1. Ca3Tl3SeS2Cl3 (#8), ε_[100] = +2%, uniaxial: rVV10 mean atomic volume 28.8 A^3/atom
2. TaV2Ir3Rh3Zn3 (Imm2): DFT (PBEsol) ΔHf -0.47 eV atom⁻¹